Calculated properties

Q: What does r2SCAN+U give for perovskite DyCrO3?
A: The ρ_calc is 7.99 g/cm3 and the E_hull (compound itself excluded from the hull) is -67 meV per atom.
Experiment gives DyCrO3 (Pnma) a density of 7850 kg/m³.

Q: What does r2SCAN give for stannite Cu2BeSnS4?
A: The ρ_calc is 4.33 g/cm3 and the E_hull (compound itself excluded from the hull) is 26 meV per atom.

Task: estimate the r2SCAN result for Mo2Fe3Si (space group P6_3/mmc).
Answer: ρ_calc 8.44 g/cm3, E_hull (compound itself excluded from the hull) 23 meV per atom, cohesion energy 5.17 eV per atom and N(EF) 0.50 per eV per atom

Q: What does r2SCAN give for orthorhombic LaScO3 (space group Pnma)?
A: The ρ_calc is 5.78 g/cm3, the E_hull (compound itself excluded from the hull) is -62 meV per atom and the cohesion energy is 7.12 eV per atom.
Experimentally, it has a density of 5.786 g/cm³ (perovskite, from unit-cell volume).

Task: estimate the r2SCAN+U result for Sr2CoSi2O7 (space group P-42_1m).
Answer: ρ_calc 4.01 g/cm3 and E_hull (compound itself excluded from the hull) -17 meV per atom

Task: estimate the r2SCAN result for Sr2FePdO6 (space group R-3).
Answer: ρ_calc 6.13 g/cm3, E_hull (compound itself excluded from the hull) 39 meV per atom, cohesion energy 4.86 eV per atom and N(EF) 0.17 per eV per atom

Q: What does r2SCAN give for Ti3MoGa2 (space group Cmmm)?
A: The ρ_calc is 6.73 g/cm3, the E_hull (compound itself excluded from the hull) is -28 meV per atom, the cohesion energy is 4.71 eV per atom and the N(EF) is 0.29 per eV per atom.

Task: estimate the r2SCAN result for Na6PbO5 (space group I4mm).
Answer: ρ_calc 4.30 g/cm3 and cohesion energy 3.39 eV per atom

Q: What does r2SCAN give for HfFeAl5 (space group P4/mmm)?
A: The ρ_calc is 5.49 g/cm3, the E_hull (compound itself excluded from the hull) is 26 meV per atom, the cohesion energy is 4.50 eV per atom and the N(EF) is 0.42 per eV per atom.

Task: estimate the r2SCAN result for Na3AsS4 (space group I-43m).
Answer: ρ_calc 2.59 g/cm3, E_hull (compound itself excluded from the hull) -26 meV per atom and cohesion energy 3.16 eV per atom

Task: estimate the r2SCAN result for Fe7Ir (space group Im-3m).
Answer: ρ_calc 9.89 g/cm3, E_hull (compound itself excluded from the hull) -5 meV per atom, cohesion energy 5.07 eV per atom and N(EF) 0.72 per eV per atom

Q: What does r2SCAN+rVV10 give for CdSbAs (space group C2)?
A: The ρ_calc is 6.11 g/cm3, the E_hull (compound itself excluded from the hull) is 28 meV per atom and the cohesion energy is 2.46 eV per atom.

Q: What does r2SCAN give for HfBe5 (space group P6/mmm)?
A: The ρ_calc is 6.11 g/cm3, the E_hull (compound itself excluded from the hull) is -19 meV per atom, the cohesion energy is 4.48 eV per atom and the N(EF) is 0.25 per eV per atom.
When it is measured, the density is 6.006 g/cm³ (X-ray density).

Q: What does r2SCAN give for AgAsO3 (space group R-3)?
A: The ρ_calc is 6.43 g/cm3, the E_hull (compound itself excluded from the hull) is -19 meV per atom and the cohesion energy is 3.84 eV per atom.

Task: estimate the r2SCAN result for Ba2O(SO4) (space group I4/mcm).
Answer: ρ_calc 4.27 g/cm3, E_hull (compound itself excluded from the hull) 193 meV per atom and cohesion energy 4.99 eV per atom

Q: What does r2SCAN+rVV10 give for Cd3Ga2Se6 (space group R3)?
A: The ρ_calc is 5.29 g/cm3, the E_hull (compound itself excluded from the hull) is 50 meV per atom and the cohesion energy is 3.07 eV per atom.

Q: What does r2SCAN+U give for Na2Ti4O9 (space group C2/m)?
A: The ρ_calc is 3.42 g/cm3 and the E_hull (compound itself excluded from the hull) is 32 meV per atom.

Task: estimate the r2SCAN+rVV10 result for La3SbN2 (space group P2_1/m).
Answer: ρ_calc 6.53 g/cm3, E_hull (compound itself excluded from the hull) 206 meV per atom, cohesion energy 5.58 eV per atom and N(EF) 0.28 per eV per atom

Task: estimate the r2SCAN result for matlockite-type BaClF (space group P4/nmm).
Answer: ρ_calc 4.53 g/cm3, E_hull (compound itself excluded from the hull) -54 meV per atom and cohesion energy 5.04 eV per atom
Measurements on it find a density of 4.51 g/cm³ (tetragonal, 291 K).

Q: What does r2SCAN give for Na2TeO4 (space group Pbcn)?
A: The ρ_calc is 4.34 g/cm3, the E_hull (compound itself excluded from the hull) is -22 meV per atom and the cohesion energy is 3.81 eV per atom.
In the lab, it shows a density of 4.28 g/cm³ (orthorhombic, measured density).

Q: What does r2SCAN give for InOF (space group Fddd)?
A: The ρ_calc is 6.57 g/cm3, the E_hull (compound itself excluded from the hull) is -23 meV per atom and the cohesion energy is 4.32 eV per atom.
In experiments on it, the density is 6.6 g/cm³.

Q: What does r2SCAN give for IrAsTe (space group P2_13)?
A: The ρ_calc is 10.98 g/cm3, the E_hull (compound itself excluded from the hull) is -52 meV per atom and the cohesion energy is 4.59 eV per atom.
Experimentally, IrAsTe (pyrite-type derivative) has a density of 11.19 g/cm³ (298 K, X-ray density).

Task: estimate the r2SCAN result for ZrMn6GaSn5 (space group P-6m2).
Answer: ρ_calc 7.63 g/cm3, E_hull (compound itself excluded from the hull) 18 meV per atom, cohesion energy 3.56 eV per atom and N(EF) 0.57 per eV per atom

Task: estimate the r2SCAN result for ThNi2 (space group Cmmm).
Answer: ρ_calc 10.68 g/cm3, E_hull (compound itself excluded from the hull) 36 meV per atom, cohesion energy 5.45 eV per atom and N(EF) 1.04 per eV per atom